compound, space group, system, method, remark, result
Mg2Ir2Si, P4/mbm, "(100) surface, 12.2 Å film", rev-vdW-DF2, doubtful: it includes the strain energy of another functional's geometry, E_surf 1.96 J/m2
CrNbNi14, "P4/mmm, no. 123", "zinc atom occupying a nickel lattice site (site 1 of 5), 1 in every 28 substituted", PBEsol, -, density of states within about 0.4 eV of the Fermi energy 1.379 states/eV per atom; spin polarization around the Fermi energy -9.43 %; maximum atom-resolved spin moment 1.021 Bohr magnetons
NbRhSe2Te2, "Pm, no. 6", "2D slab, 1 ML", HSE06+D3(BJ), doubtful: it includes the strain energy of another functional's geometry, ΔHf -0.49 eV per atom
ordered Zn2S0.5Se0.5Po, "I-42m, no. 121", -, PET-MAD-S 1.6 (machine-learned potential), -, ΔHf -0.56 eV per atom
GaAlAsSb, Pmm2, "(010) surface, 10.5 Å film", LDA, -, calculated smallest direct gap 0.898 eV
FeNi3(0001) surface, "P6_3/mmc, no. 194", t_film = 4.0 Å, SevenNet-0 (machine-learned potential), -, E_surf 1.86 J/m2
Mo2O6W(001) surface, "P4_2/mnm, no. 136", t_film = 4.0 Å, r2SCAN, -, E_surf 1.62 J/m2
CdCu2S2Se2Sn, "C2, no. 5", "arsenic atom occupying a selenium lattice site, 1 in every 8 substituted", r2SCAN, -, substitutional energy 1.10 eV
C5Si3Ti2, "I-4m2, no. 119", "boron atom occupying a carbon lattice site (next to 2 Si and 2 Ti), 1 in every 25 substituted", r²SCAN+D3(BJ)-ATM, -, cell spin magnetic moment 1 Bohr magnetons; maximum atom-resolved spin moment 0.296 Bohr magnetons
Cu2ZnSnSe4, I-42m, "Na substituting for Sn, 1 in 4", r2SCAN, -, cell length a 5.675 angstrom; unit cell dimension c 11.51 angstrom; average of the 4 shortest interatomic distances from the doping site 2.707 angstrom; relative change in volume per atom 0.199 %
Li2PdBr6, P-31m, "neutral Li interstitial, 27-atom cell", M05-2X, doubtful, calculated width of the largest electronic gap close to EF 2.697 eV; calculated E_LUMO − E_HOMO 2.697 eV
O6SbSr2Y(11-20) surface, "R-3, no. 148", t_film = 5.9 Å, PBEsol, -, ionisation energy 5.52 eV